Crystal	Case	Theory	Remark	Al 2p3/2 BE (vs. E_vac of the adsorbate-free surface, one-point calibration to experiment) [eV]
amorphous Al2O3 with 7.2 F per nm²	surface Al atom (bonded to F and 4 O, and to O of the adsorbate; 1.8 Å below the adsorbate-free surface's top heavy atom) beside intact adsorbed W(CO)6, coverage 0.90 per nm²	HSE06 ΔSCF on r2SCAN+rVV10 geometries	its lab check passed, but had no case like this; one small patch, and a learned potential made the glass; the surface is metastable, as it has a lower form; its calibration, in a metal, may not carry over	81.93